First-principles data

crystal; symmetry; theory; result
Ir₇N₁₆Zr; P1; r2SCAN; computed band gap Eg 0.0 eV
TaGeAs; P4/nmm; r2SCAN+rVV10; formation enthalpy -0.4 eV/atom